Simulation summary

Ga9Fe19O40 [C2]
functional: r²SCAN+U
calculated band gap: 0.79 eV